Calculated properties

At the r2SCAN+rVV10 level, the removal of one surface atom as PF3(g) on HF/InP(110) (4.1 molecules nm⁻² adsorbed on the clean surface) (1.47 nm² cell) (remark: not checked against measurements; a rebuilt layer, which a real surface needn't reach; an upper bound) shows a ΔE_removal at the most favorable site found, with any ligands drawn from the surface of 2.82 eV.

According to one-shot HSE06 on r2SCAN+rVV10 orbitals and geometries, a slab model of the monoclinic HfO2 (-111) surface (P21/c, free-standing, 3 cation layers) (with 4 H2O taken up on each face per 44 Å² cell) (remark: this method missed its lab check; some molecules are loosely bound and turn easily; sensitive to the arrangement of H; the k-mesh can miss a band edge) has an ionization energy (IE) from the bulk VBM to the higher of the two faces' vacuum levels of 6.21 eV and an ionization energy (IE) from the bulk VBM to the lower of the two faces' vacuum levels of 6.17 eV.

According to scalar-relativistic CCSD(T), a single gas-phase pair of neutral Ti and Sr atoms (lowest electronic state found, relative to the separate atoms) (remark: not checked against measurements) has an interaction energy at a separation of 0.4 Å of 2772.9 eV, an interaction energy at a separation of 0.45 Å of 1965.6 eV, an interaction energy at a separation of 0.5 Å of 1442.6 eV, an interaction energy at a separation of 0.6 Å of 839.2 eV, an interaction energy at a separation of 0.7 Å of 514.2 eV and an interaction energy at a separation of 0.8 Å of 321.3 eV.

At the optB88-vdW//r2SCAN+rVV10 level, Mo(CO)6 adsorbed on pristine NiAl(110) (0.92 nm² cell) (remark: not checked against measurements) shows a molecular adsorption energy (negative if bound) of -0.39 eV.

According to r2SCAN+rVV10//rev-vdW-DF2, Al(CH3O) adsorbed on Al-terminated Al3Ta(110) (remark: the same calculation in rev-vdW-DF2 missed its lab check) has a formation energy relative to Al(s), CH4(g), H2O(g) and H2(g) of 0.25 eV.

According to harmonic transition-state theory on RPBE//rev-vdW-DF2, SiBr2I* → SiBr2* + I* on the Si-terminated C54-TiSi2(111) surface has a log10 kf(200 °C) in s⁻¹ of 12.1, a log10 kf(300 °C) in s⁻¹ of 12.1, a log10 kf(400 °C) in s⁻¹ of 12.2 and a log10 of the reverse rate constant in s⁻¹ at 300 °C, per site at unit coverages of 10.2.

At the ωB97M-V/SMD//B3LYP-D4 with no outer waters and a literature proton hydration energy level, the aqueous half-reaction [FeF(H2O)5]²⁺ + e⁻ ⇌ [FeF(H2O)5]⁺ (remark: this method missed its lab check; the method's mean absolute error on like measurements is 0.49 V) shows an E⁰ vs. standard hydrogen electrode of 1.38 V.

At the r2SCAN level, interstitial Sc in amorphous Si3N4 (charge +3, mean over cells' lowest sites) (remark: a learned potential made the glass; the guest binds to a flaw of the glass in some cells) shows a QTAIM charge of Sc of 1.98 e and a M_tot of 0 μB.